Calculated properties

a-InGaZnO4 (cooling rate 3 K/ps), O atom (bonded to 2 In and 1 Ga; 3.40 Å from the defect) at an O vacancy holding one H (charge -1; as H on metal; the missing O was bonded to 2 Ga and 1 Zn; nearest metals Ga at 1.6 Å, Zn at 1.7 Å, Ga at 2.1 Å, Ga at 3.1 Å and Zn at 3.5 Å) | HSE06 on r2SCAN geometries (remark: such values missed their lab check; a learned potential made the glass; it may ionize in a larger cell; metals trap two of the electrons, and in HSE06 such forms are almost never as stable as charge +1) | ¹⁷O quadrupole coupling constant (C_Q): 5.87 MHz